Calculations on a sheet of Nb2S3Te (+0.8% uniaxial strain along a shortest lattice vector) with LDA (remark: doubtful) yield a work function of 5.93 eV.